Relaxed structures from a DFT study of Ta at the Σ3 (111)[1-10] symmetric tilt grain boundary in fcc Ir

They can include metastable forms and reference structures, such as a clean host or a free molecule. Learned potentials proposed many of the starting structures, and made any amorphous part.

A periodic cell (Ir143Ta), relaxed in r2SCAN with the first 12 atoms held:
144
Lattice="8.1564 -4.7091 0 8.1564 4.7091 0 0 0 26.646" pbc="T T T"
Ir 6.118 -3.532 0
Ir 8.836 -3.532 0
Ir 2.04 -1.177 0
Ir 4.758 -1.177 0
Ir 7.477 -1.177 0
Ir 10.196 -1.177 0
Ir 12.914 -1.177 0
Ir 3.399 1.177 0
Ir 6.117 1.177 0
Ir 8.836 1.177 0
Ir 11.555 1.177 0
Ir 7.477 3.532 0
Ir 3.399 -1.964 2.227
Ir 6.118 -1.962 2.227
Ir 8.838 -1.963 2.229
Ir 11.556 -1.963 2.228
Ir 2.04 0.393 2.228
Ir 4.761 0.391 2.231
Ir 7.477 0.392 2.227
Ir 10.197 0.394 2.23
Ir 12.916 0.392 2.227
Ir 15.632 0.391 2.23
Ir 6.119 2.747 2.227
Ir 8.837 2.745 2.227
Ir 4.758 -2.747 4.436
Ir 7.478 -2.748 4.433
Ir 10.196 -2.747 4.441
Ir 0.68 -0.392 4.432
Ir 3.399 -0.392 4.433
Ir 6.118 -0.393 4.437
Ir 8.837 -0.393 4.433
Ir 11.554 -0.393 4.432
Ir 14.274 -0.393 4.437
Ir 4.758 1.962 4.433
Ir 7.477 1.962 4.436
Ir 10.196 1.962 4.437
Ir 7.465 -1.171 6.636
Ir 12.929 -1.17 6.635
Ir 10.197 3.515 6.635
Ir 6.123 -3.53 6.661
Ir 8.84 -3.532 6.663
Ir 4.754 -1.176 6.662
Ir 10.197 -1.18 6.663
Ir 3.399 1.177 6.662
Ir 6.115 1.18 6.662
Ir 8.837 1.172 6.661
Ir 11.558 1.171 6.662
Ir 7.483 3.533 6.662
Ir 7.478 -4.318 8.887
Ir 6.118 -1.96 8.884
Ir 8.84 -1.964 8.885
Ir 11.555 -1.964 8.884
Ir 2.041 0.393 8.884
Ir 4.76 0.391 8.887
Ir 7.476 0.391 8.884
Ir 10.198 0.392 8.887
Ir 12.918 0.391 8.885
Ir 6.12 2.749 8.884
Ir 8.839 2.745 8.885
Ir 11.555 2.744 8.884
Ir 4.76 -2.748 11.094
Ir 7.489 -2.748 11.095
Ta 10.198 -2.749 11.133
Ir 0.687 -0.385 11.095
Ir 3.394 -0.385 11.095
Ir 6.12 -0.394 11.093
Ir 8.843 -0.403 11.095
Ir 11.552 -0.403 11.095
Ir 14.275 -0.394 11.094
Ir 4.75 1.962 11.095
Ir 7.479 1.96 11.094
Ir 10.197 1.962 11.094
Ir 6.117 -3.532 13.324
Ir 8.816 -3.547 13.329
Ir 2.042 -1.18 13.329
Ir 4.761 -1.182 13.324
Ir 7.479 -1.179 13.328
Ir 10.198 -1.152 13.329
Ir 12.918 -1.178 13.329
Ir 3.424 1.163 13.329
Ir 6.123 1.177 13.324
Ir 8.836 1.178 13.324
Ir 11.561 1.177 13.323
Ir 7.48 3.527 13.323
Ir 10.197 -2.748 15.547
Ir 4.76 -2.748 15.558
Ir 7.477 -2.741 15.561
Ir 3.395 -0.399 15.561
Ir 6.117 -0.392 15.56
Ir 8.832 -0.396 15.561
Ir 11.564 -0.395 15.561
Ir 14.279 -0.392 15.559
Ir 4.762 1.968 15.561
Ir 7.479 1.961 15.558
Ir 10.198 1.958 15.559
Ir 8.842 4.31 15.561
Ir 7.478 -4.317 17.766
Ir 6.117 -1.961 17.769
Ir 8.838 -1.963 17.763
Ir 11.555 -1.963 17.763
Ir 2.04 0.393 17.763
Ir 4.758 0.393 17.766
Ir 7.475 0.393 17.769
Ir 10.196 0.392 17.766
Ir 12.917 0.393 17.769
Ir 6.12 2.748 17.768
Ir 8.837 2.745 17.769
Ir 11.556 2.745 17.768
Ir 6.119 -3.533 19.988
Ir 8.838 -3.532 19.987
Ir 2.04 -1.178 19.989
Ir 4.759 -1.179 19.988
Ir 7.479 -1.178 19.989
Ir 10.197 -1.178 19.987
Ir 12.916 -1.178 19.989
Ir 3.4 1.177 19.988
Ir 6.119 1.177 19.988
Ir 8.838 1.177 19.988
Ir 11.557 1.177 19.988
Ir 7.478 3.531 19.988
Ir 4.759 -2.748 22.21
Ir 7.479 -2.747 22.21
Ir 10.197 -2.748 22.21
Ir 0.681 -0.393 22.21
Ir 3.399 -0.393 22.21
Ir 6.118 -0.393 22.21
Ir 8.837 -0.394 22.21
Ir 11.556 -0.393 22.21
Ir 14.275 -0.393 22.21
Ir 4.759 1.962 22.21
Ir 7.478 1.962 22.21
Ir 10.197 1.962 22.21
Ir 7.477 -4.317 24.418
Ir 3.398 -1.962 24.418
Ir 6.118 -1.962 24.417
Ir 8.836 -1.962 24.418
Ir 11.555 -1.962 24.418
Ir 2.039 0.393 24.418
Ir 4.758 0.393 24.418
Ir 7.477 0.392 24.417
Ir 10.196 0.392 24.418
Ir 12.914 0.393 24.418
Ir 6.117 2.747 24.418
Ir 8.836 2.747 24.418

A periodic cell (Ir143Ta), relaxed in r2SCAN with the first 12 atoms held:
144
Lattice="8.1564 -4.7091 0 8.1564 4.7091 0 0 0 26.646" pbc="T T T"
Ir 6.118 -3.532 0
Ir 8.836 -3.532 0
Ir 2.04 -1.177 0
Ir 4.758 -1.177 0
Ir 7.477 -1.177 0
Ir 10.196 -1.177 0
Ir 12.914 -1.177 0
Ir 3.399 1.177 0
Ir 6.117 1.177 0
Ir 8.836 1.177 0
Ir 11.555 1.177 0
Ir 7.477 3.532 0
Ir 7.479 -4.317 2.228
Ir 3.399 -1.962 2.228
Ir 6.119 -1.963 2.228
Ir 8.837 -1.964 2.228
Ir 11.555 -1.963 2.228
Ir 2.039 0.393 2.228
Ir 4.758 0.392 2.228
Ir 7.477 0.392 2.228
Ir 10.196 0.392 2.228
Ir 12.915 0.392 2.228
Ir 6.118 2.747 2.228
Ir 8.837 2.747 2.228
Ir 4.758 -2.747 4.433
Ir 7.478 -2.748 4.436
Ir 10.195 -2.747 4.436
Ir 0.68 -0.392 4.436
Ir 3.402 -0.395 4.439
Ir 6.117 -0.393 4.433
Ir 8.837 -0.39 4.438
Ir 11.556 -0.392 4.433
Ir 14.272 -0.394 4.438
Ir 4.759 1.962 4.434
Ir 7.477 1.961 4.433
Ir 10.196 1.962 4.434
Ir 6.121 -3.533 6.656
Ir 8.837 -3.533 6.665
Ir 2.039 -1.176 6.655
Ir 4.757 -1.177 6.658
Ir 7.479 -1.18 6.656
Ir 10.195 -1.179 6.655
Ir 12.917 -1.177 6.657
Ir 3.397 1.177 6.655
Ir 6.119 1.177 6.657
Ir 8.838 1.175 6.657
Ir 11.556 1.176 6.657
Ir 7.478 3.533 6.655
Ir 7.48 -4.317 8.888
Ir 6.103 -1.954 8.852
Ir 8.838 -1.965 8.888
Ir 11.574 -1.953 8.851
Ir 2.039 0.392 8.888
Ir 4.755 0.395 8.883
Ir 7.476 0.387 8.883
Ir 10.199 0.386 8.883
Ir 12.919 0.396 8.883
Ir 6.124 2.747 8.883
Ir 8.838 2.726 8.851
Ir 11.551 2.748 8.883
Ir 7.482 -2.75 11.108
Ir 4.761 -2.746 11.088
Ir 10.193 -2.749 11.107
Ir 0.68 -0.389 11.107
Ir 3.399 -0.393 11.093
Ir 6.118 -0.396 11.088
Ir 8.837 -0.393 11.092
Ir 11.556 -0.396 11.089
Ir 14.275 -0.393 11.092
Ir 4.756 1.964 11.089
Ir 7.481 1.963 11.089
Ir 10.193 1.962 11.089
Ta 8.839 -3.533 13.323
Ir 4.761 -1.179 13.323
Ir 7.477 -1.172 13.322
Ir 10.201 -1.17 13.322
Ir 12.916 -1.179 13.322
Ir 3.408 1.174 13.323
Ir 6.12 1.176 13.322
Ir 8.838 1.177 13.322
Ir 11.558 1.175 13.322
Ir 14.27 1.174 13.322
Ir 7.473 3.524 13.322
Ir 10.203 3.525 13.323
Ir 7.483 -2.751 15.538
Ir 10.193 -2.749 15.537
Ir 0.68 -0.39 15.537
Ir 4.762 -2.746 15.556
Ir 3.4 -0.394 15.552
Ir 6.119 -0.396 15.556
Ir 8.838 -0.393 15.552
Ir 11.557 -0.396 15.556
Ir 14.276 -0.393 15.552
Ir 4.758 1.963 15.556
Ir 7.481 1.962 15.556
Ir 10.194 1.962 15.556
Ir 7.479 -4.317 17.757
Ir 6.102 -1.953 17.794
Ir 8.837 -1.964 17.757
Ir 11.573 -1.953 17.794
Ir 2.038 0.393 17.757
Ir 4.755 0.396 17.762
Ir 7.476 0.387 17.762
Ir 10.198 0.387 17.762
Ir 12.919 0.396 17.762
Ir 6.124 2.748 17.762
Ir 8.837 2.727 17.794
Ir 11.551 2.748 17.762
Ir 6.121 -3.533 19.99
Ir 8.837 -3.532 19.981
Ir 2.039 -1.176 19.99
Ir 4.757 -1.177 19.988
Ir 7.479 -1.18 19.99
Ir 10.195 -1.179 19.99
Ir 12.917 -1.177 19.988
Ir 3.397 1.177 19.99
Ir 6.118 1.177 19.988
Ir 8.838 1.175 19.988
Ir 11.556 1.177 19.988
Ir 7.478 3.533 19.99
Ir 4.759 -2.747 22.212
Ir 7.479 -2.748 22.209
Ir 10.196 -2.748 22.209
Ir 0.68 -0.392 22.209
Ir 3.402 -0.394 22.207
Ir 6.118 -0.393 22.212
Ir 8.837 -0.39 22.207
Ir 11.557 -0.393 22.212
Ir 14.272 -0.395 22.207
Ir 4.759 1.962 22.212
Ir 7.478 1.961 22.212
Ir 10.196 1.961 22.212
Ir 7.477 -4.316 24.418
Ir 3.398 -1.962 24.418
Ir 6.118 -1.962 24.418
Ir 8.836 -1.963 24.418
Ir 11.555 -1.962 24.418
Ir 2.038 0.393 24.418
Ir 4.757 0.393 24.418
Ir 7.476 0.392 24.418
Ir 10.196 0.392 24.418
Ir 12.914 0.393 24.418
Ir 6.118 2.747 24.418
Ir 8.836 2.748 24.418

A slab (Ir143Ta), relaxed in r2SCAN with the first 12 atoms held:
144
Lattice="8.1564 -4.7091 0 8.1564 4.7091 0 0 0 37.32" pbc="T T F"
Ir 6.118 -3.532 19.77
Ir 8.836 -3.532 19.77
Ir 2.04 -1.178 19.77
Ir 4.759 -1.178 19.77
Ir 7.477 -1.178 19.77
Ir 10.196 -1.178 19.77
Ir 12.915 -1.178 19.77
Ir 3.399 1.177 19.77
Ir 6.118 1.177 19.77
Ir 8.837 1.177 19.77
Ir 11.556 1.177 19.77
Ir 7.477 3.531 19.77
Ir 6.131 -3.533 6.508
Ir 8.829 -3.517 6.508
Ir 4.753 -1.181 6.494
Ir 7.466 -1.19 6.509
Ir 10.196 -1.172 6.494
Ir 12.923 -1.189 6.508
Ir 3.405 1.193 6.509
Ir 6.101 1.176 6.508
Ir 8.841 1.182 6.459
Ir 11.549 1.181 6.459
Ir 7.482 3.529 6.493
Ir 10.194 3.526 6.459
Ta 10.194 1.963 8.594
Ir 7.476 -2.746 8.678
Ir 10.194 -2.749 8.675
Ir 3.392 -0.406 8.663
Ir 6.118 -0.39 8.675
Ir 8.844 -0.38 8.663
Ir 11.545 -0.381 8.665
Ir 14.272 -0.391 8.673
Ir 4.757 1.962 8.678
Ir 7.49 1.963 8.664
Ir 12.899 1.965 8.665
Ir 8.842 4.305 8.664
Ir 7.476 -4.317 10.873
Ir 6.117 -1.962 10.873
Ir 8.836 -1.962 10.874
Ir 11.555 -1.962 10.873
Ir 2.039 0.387 10.875
Ir 4.758 0.392 10.874
Ir 7.481 0.395 10.875
Ir 10.195 0.394 10.881
Ir 12.91 0.395 10.874
Ir 6.117 2.748 10.873
Ir 8.838 2.746 10.88
Ir 11.553 2.747 10.881
Ir 6.116 -3.531 13.104
Ir 8.837 -3.535 13.105
Ir 4.771 -1.171 13.129
Ir 7.479 -1.176 13.105
Ir 10.197 -1.192 13.129
Ir 12.913 -1.177 13.104
Ir 3.399 1.175 13.105
Ir 6.12 1.178 13.105
Ir 8.838 1.178 13.105
Ir 11.554 1.178 13.104
Ir 7.465 3.538 13.129
Ir 10.196 3.53 13.105
Ir 7.476 -2.747 15.331
Ir 10.195 -2.745 15.329
Ir 0.68 -0.392 15.336
Ir 3.397 -0.392 15.336
Ir 6.115 -0.393 15.329
Ir 8.835 -0.391 15.336
Ir 11.555 -0.391 15.336
Ir 14.274 -0.393 15.329
Ir 4.758 1.962 15.331
Ir 7.477 1.962 15.336
Ir 10.195 1.962 15.327
Ir 12.913 1.962 15.336
Ir 7.475 -4.316 17.543
Ir 3.398 -1.962 17.542
Ir 6.119 -1.961 17.543
Ir 8.836 -1.964 17.543
Ir 11.555 -1.964 17.543
Ir 2.039 0.395 17.54
Ir 4.759 0.393 17.543
Ir 7.474 0.391 17.54
Ir 10.195 0.393 17.542
Ir 12.916 0.391 17.539
Ir 6.116 2.748 17.543
Ir 8.836 2.747 17.542
Ir 7.475 -4.316 22.001
Ir 3.397 -1.961 22.002
Ir 6.115 -1.961 22.001
Ir 8.834 -1.961 22.001
Ir 11.553 -1.961 22.001
Ir 2.037 0.393 22.001
Ir 4.756 0.393 22.001
Ir 7.475 0.394 22.001
Ir 10.194 0.393 22.002
Ir 12.912 0.393 22.001
Ir 6.116 2.748 22.002
Ir 8.834 2.748 22.002
Ir 4.756 -2.746 24.21
Ir 7.475 -2.746 24.211
Ir 10.194 -2.746 24.21
Ir 0.678 -0.392 24.211
Ir 3.397 -0.392 24.211
Ir 6.116 -0.391 24.21
Ir 8.835 -0.392 24.211
Ir 11.553 -0.392 24.21
Ir 14.272 -0.392 24.211
Ir 4.756 1.963 24.211
Ir 7.475 1.963 24.211
Ir 10.194 1.963 24.211
Ir 6.117 -3.532 26.442
Ir 8.836 -3.532 26.442
Ir 2.039 -1.177 26.442
Ir 4.758 -1.177 26.441
Ir 7.477 -1.177 26.442
Ir 10.196 -1.177 26.441
Ir 12.915 -1.177 26.442
Ir 3.399 1.177 26.442
Ir 6.118 1.177 26.442
Ir 8.836 1.177 26.442
Ir 11.555 1.177 26.442
Ir 7.477 3.532 26.441
Ir 7.476 -4.316 28.648
Ir 3.397 -1.961 28.648
Ir 6.116 -1.961 28.648
Ir 8.835 -1.961 28.648
Ir 11.554 -1.961 28.648
Ir 2.038 0.393 28.648
Ir 4.757 0.393 28.648
Ir 7.476 0.393 28.648
Ir 10.194 0.393 28.648
Ir 12.913 0.393 28.648
Ir 6.116 2.748 28.648
Ir 8.835 2.748 28.648
Ir 4.757 -2.746 30.819
Ir 7.476 -2.747 30.819
Ir 10.195 -2.747 30.819
Ir 0.679 -0.392 30.819
Ir 3.398 -0.392 30.819
Ir 6.117 -0.392 30.819
Ir 8.835 -0.392 30.819
Ir 11.554 -0.392 30.819
Ir 14.273 -0.392 30.819
Ir 4.757 1.963 30.819
Ir 7.476 1.963 30.819
Ir 10.195 1.963 30.819

A slab (Ir143Ta), relaxed in r2SCAN with the first 12 atoms held:
144
Lattice="8.1564 -4.7091 0 8.1564 4.7091 0 0 0 37.32" pbc="T T F"
Ir 6.118 -3.532 19.77
Ir 8.836 -3.532 19.77
Ir 2.04 -1.178 19.77
Ir 4.759 -1.178 19.77
Ir 7.477 -1.178 19.77
Ir 10.196 -1.178 19.77
Ir 12.915 -1.178 19.77
Ir 3.399 1.177 19.77
Ir 6.118 1.177 19.77
Ir 8.837 1.177 19.77
Ir 11.556 1.177 19.77
Ir 7.477 3.531 19.77
Ir 6.117 -3.532 6.502
Ir 8.836 -3.532 6.502
Ir 2.039 -1.177 6.502
Ir 4.758 -1.177 6.502
Ir 7.477 -1.178 6.502
Ir 10.195 -1.177 6.502
Ir 12.914 -1.177 6.502
Ir 3.398 1.177 6.502
Ir 6.117 1.177 6.502
Ir 8.836 1.177 6.502
Ir 11.555 1.177 6.502
Ir 7.477 3.532 6.502
Ir 4.758 -2.747 8.672
Ir 7.476 -2.747 8.673
Ir 10.195 -2.747 8.672
Ir 0.679 -0.393 8.673
Ir 3.398 -0.393 8.673
Ir 6.117 -0.393 8.672
Ir 8.836 -0.392 8.673
Ir 11.555 -0.392 8.673
Ir 14.273 -0.392 8.673
Ir 4.758 1.962 8.673
Ir 7.476 1.962 8.672
Ir 10.195 1.962 8.673
Ir 7.477 -4.317 10.88
Ir 3.399 -1.962 10.88
Ir 6.118 -1.962 10.88
Ir 8.836 -1.962 10.88
Ir 11.555 -1.962 10.879
Ir 2.039 0.392 10.879
Ir 4.758 0.392 10.88
Ir 7.477 0.392 10.88
Ir 10.196 0.392 10.88
Ir 12.915 0.392 10.88
Ir 6.118 2.747 10.88
Ir 8.836 2.747 10.88
Ir 6.118 -3.533 13.108
Ir 8.837 -3.532 13.108
Ir 2.04 -1.178 13.108
Ir 4.759 -1.178 13.108
Ir 7.478 -1.178 13.108
Ir 10.196 -1.178 13.108
Ir 12.915 -1.178 13.108
Ir 3.399 1.177 13.108
Ir 6.118 1.177 13.108
Ir 8.837 1.177 13.108
Ir 11.556 1.177 13.108
Ir 7.478 3.531 13.108
Ir 4.758 -2.747 15.331
Ir 7.476 -2.747 15.332
Ir 10.195 -2.747 15.331
Ir 0.68 -0.393 15.332
Ir 3.398 -0.393 15.332
Ir 6.117 -0.392 15.332
Ir 8.836 -0.393 15.332
Ir 11.555 -0.393 15.332
Ir 14.274 -0.392 15.332
Ir 4.758 1.962 15.332
Ir 7.476 1.962 15.331
Ir 10.195 1.962 15.332
Ir 7.477 -4.317 17.542
Ir 3.398 -1.962 17.542
Ir 6.117 -1.962 17.542
Ir 8.836 -1.962 17.541
Ir 11.555 -1.962 17.541
Ir 2.039 0.392 17.541
Ir 4.758 0.392 17.542
Ir 7.477 0.392 17.542
Ir 10.195 0.392 17.542
Ir 12.914 0.392 17.542
Ir 6.117 2.747 17.542
Ir 8.836 2.747 17.542
Ir 3.396 -1.96 21.999
Ir 6.115 -1.961 22
Ir 8.836 -1.962 22.001
Ir 11.551 -1.962 22.001
Ir 2.037 0.396 22.001
Ir 4.758 0.392 22.005
Ir 7.475 0.393 21.999
Ir 10.193 0.398 22.004
Ir 12.911 0.393 21.999
Ir 15.627 0.392 22.004
Ir 6.114 2.748 22
Ir 8.834 2.749 21.999
Ir 4.755 -2.746 24.205
Ir 7.476 -2.746 24.211
Ir 10.193 -2.746 24.222
Ir 0.678 -0.389 24.211
Ir 3.396 -0.389 24.211
Ir 6.115 -0.391 24.211
Ir 8.835 -0.393 24.211
Ir 11.551 -0.393 24.211
Ir 14.272 -0.391 24.211
Ir 4.753 1.963 24.211
Ir 7.475 1.964 24.205
Ir 10.193 1.962 24.211
Ir 6.122 -3.524 26.442
Ir 4.746 -1.175 26.443
Ir 7.462 -1.169 26.415
Ir 12.928 -1.168 26.415
Ir 6.109 1.186 26.443
Ir 8.831 1.169 26.442
Ir 11.557 1.169 26.442
Ir 7.485 3.534 26.442
Ir 10.194 3.515 26.415
Ir 8.836 -3.531 26.453
Ir 10.194 -1.178 26.453
Ir 3.396 1.178 26.452
Ir 6.115 -1.951 28.638
Ir 7.466 0.388 28.638
Ir 12.919 0.389 28.638
Ir 8.841 2.744 28.638
Ir 11.543 2.745 28.638
Ir 6.113 2.758 28.638
Ir 7.475 -4.315 28.661
Ir 8.848 -1.969 28.694
Ir 11.536 -1.969 28.695
Ir 2.036 0.412 28.695
Ir 4.755 0.394 28.661
Ir 10.193 0.393 28.661
Ir 7.458 -2.766 30.827
Ir 4.753 -2.745 30.83
Ir 3.422 -0.393 30.826
Ir 6.124 -0.396 30.824
Ir 8.843 -0.367 30.827
Ir 11.54 -0.364 30.827
Ir 14.26 -0.396 30.823
Ir 4.77 1.942 30.826
Ir 7.472 1.965 30.83
Ir 10.192 1.975 30.823
Ir 8.804 4.315 30.827
Ta 10.192 -2.745 30.898
